Simulation summary

Crystal, Symmetry, System, Theory, Remark, Result
Th₂N₂Se, "P3̄m1, No. 164", uniaxially strained by -1% along [11̄00], LAK, -, average volume per atom 21 A^3/atom
Ge5Si3, Cm, -2% biaxial strain in the (010) plane, r2SCAN, -, average volume per atom 21 A^3/atom
LaGd₂In, "P4/mmm, No. 123", -, PBEsol, not the ground state, density of states within about 0.2 eV of the Fermi energy 0.956 states/eV per atom; Fermi velocity averaged over the Fermi surface 2.675 10⁵ m/s; spin polarisation of the electronic states near the Fermi level -19.29 %; largest atomic spin magnetic moment 7.115 μ_B
Cs₂AcLaSe₂S₂, "P2/m, No. 10", -, PBEsol, -, "orientationally averaged effective hole mass (harmonic average) 0.602 m₀; shear modulus (VRH average) 19.26 GPa; E_Hill 48.91 GPa; highest zone-center phonon frequency of the computed cell 216.3 1/cm; E_mix (ref. Cs₂AcLaS₄ and Cs₂AcLaSe₄, both P2/m) 12.61 meV atom⁻¹; polycrystalline Poisson's ratio ν (Hill average) 0.270"
Al₂SiSe, "I4̄2d, No. 122", -, r2SCAN, without LO-TO splitting, top zone-centre optical mode 476 1/cm
Zr₂Pt₃Al, "R3̄m, No. 166", -, AM05, -, calculated VBM–CBM gap 0.0 eV
MgPd₂Ga, "P4/mmm, No. 123", -, PET-OMat-S (machine-learned potential), -, bulk modulus B 117 GPa
Sc₄ZrO₄, "I4/m, No. 87", -, LDA, doubtful: it includes the strain energy of another functional's geometry, E_f -3.0 eV atom⁻¹